Computed values

Sb2SSeTe (space group R3m, rhombohedral) / HSE06@PBE / computed band gap 0.64 eV
VAlSb (space group P3112) / TPSS / net magnetic moment 0.19 μB/atom